Simulation summary

DFT-r2SCAN gives Zn4TeSe3 [I-42m] a density of 5.39 g/cm³, an energy above competing phases of 15 meV/atom and a cohesive energy of 2.73 eV/atom.

r2SCAN+rVV10 gives Ag2TiO3 [C2/c, #15] a density of 6.67 g/cm³, an energy above competing phases of 11 meV/atom and a cohesive energy of 5.06 eV/atom.

r2SCAN+U gives BaVF6 [P-1, #2] a density of 4.52 g/cm³ and an energy above competing phases of -91 meV/atom.

r2SCAN+rVV10 gives Sc2Se2S [C2/m, #12] a density of 4.08 g/cm³, an energy above competing phases of 7 meV/atom and a cohesive energy of 5.43 eV/atom.

r2SCAN+rVV10 gives ordered CdTe0.25Se0.25S0.5 [I-4, #82] a density of 5.34 g/cm³, an energy above competing phases of 16 meV/atom and a cohesive energy of 2.77 eV/atom.

DFT-r2SCAN predicts that scheelite-type ZrGeO4 has a density of 6.00 g/cm³, an energy above competing phases of -12 meV/atom and a cohesive energy of 6.26 eV/atom.

DFT-r2SCAN predicts that SmMn7O12 [Im-3] has a density of 5.91 g/cm³, an energy above competing phases of 24 meV/atom and a states at Fermi level of 0.16 per eV per atom.

DFT-r2SCAN predicts that MgCu2-type SrAl2 has a density of 3.34 g/cm³, an energy above competing phases of 15 meV/atom, a cohesive energy of 3.28 eV/atom and a states at Fermi level of 0.44 per eV per atom. In the lab, SrAl2 (orthorhombic, Imma) shows a density of 3.12 g/cm³.

r2SCAN+rVV10 gives Ag3PTe4 [Pmn21, #31] a density of 6.05 g/cm³, an energy above competing phases of 83 meV/atom and a cohesive energy of 2.85 eV/atom.

r2SCAN+rVV10 predicts that AcBiSe [P4/nmm, #129] has a density of 9.00 g/cm³, an energy above competing phases of -83 meV/atom, a cohesive energy of 4.71 eV/atom and a states at Fermi level of 0.10 per eV per atom.

DFT-r2SCAN gives chalcopyrite MgSiAs2 a density of 3.59 g/cm³, an energy above competing phases of -21 meV/atom and a cohesive energy of 3.45 eV/atom.

DFT-r2SCAN gives Ba2P2Se6 [P21/c, #14] a density of 4.54 g/cm³, an energy above competing phases of -71 meV/atom and a cohesive energy of 3.81 eV/atom.

DFT-r2SCAN gives Sr7Hf(BO3)6 [R-3, #148] a density of 4.48 g/cm³, an energy above competing phases of -2 meV/atom and a cohesive energy of 6.48 eV/atom.

DFT-r2SCAN predicts that BiNbO4 [Pnna, #52] has a density of 7.24 g/cm³, an energy above competing phases of -38 meV/atom and a cohesive energy of 5.65 eV/atom. Experimentally, BiNbO4 (phase not stated) has a density of 7.297 g/cm³ (from XRD lattice parameters).

r2SCAN+rVV10 predicts that Zr5Sn3B [P63/mcm] has a density of 7.48 g/cm³, an energy above competing phases of -32 meV/atom, a cohesive energy of 5.96 eV/atom and a states at Fermi level of 0.56 per eV per atom.

r2SCAN+rVV10 predicts that tetragonal Na3PS4 [P-421c, #114] has a density of 2.28 g/cm³ and a cohesive energy of 3.47 eV/atom. In the lab, Na3PS4 (cubic, I-43m) shows a density of 2.2 g/cm³ (approximate value).